Calculated properties

crystal	system	theory	remark	result
(101) surface of α-cristobalite SiO<sub>2</sub> with a single-silanol density of 4.9 nm⁻²	etch step (*NH)SiF(CH3)2 + HCl(g) → *NH2 + SiClF(CH3)2(g) (HCl breaking the last Si-N back bond), lateral cell size: 1.63 nm²	transition-state theory on HSE06-D3(BJ)//r²SCAN+rVV10	r2SCAN+rVV10 missed its lab check on barriers; a higher saddle may lie on the way; the saddle covers only a later part of the step	base-10 logarithm of the reaction rate in s⁻¹ per unoccupied site, starting from the gaseous reactant at 1 Torr and 25 °C -3.1; base-10 logarithm of the reaction rate in s⁻¹ per unoccupied site, starting from the gaseous reactant at 1 Torr and 250 °C -1.0; base-10 logarithm of the reaction rate in s⁻¹ per unoccupied site, starting from the gaseous reactant at 1 Torr and 600 °C 0.2; log10 of the rate constant in s⁻¹ for reaction from the adsorbed state at 25 °C -1.8; log10 of the rate constant in s⁻¹ for reaction from the adsorbed state at 250 °C 4.1; log10 of the rate constant in s⁻¹ for reaction from the adsorbed state at 600 °C 7.2
manganese substituted on a Ti site at the CSL interface between C54-type TiSi<sub>2</sub>(001) and bilayer graphene	1 solute/0.59 nm², 1:4 surface cells, twisted by 0.1°, graphene strained by -2.8% and -3.4% in plane, shortest axis a and longest c	rev-vdW-DF2	the same calculation in r2SCAN missed its lab check; an idealized interface, with no sites tried inside the graphene; the fracture surfaces are metastable	Rice-Wang embrittlement energy per solute atom, signed negative for embrittlers and positive for cohesion enhancers, solute ending up on the TiSi<sub>2</sub> fracture surface -0.05 eV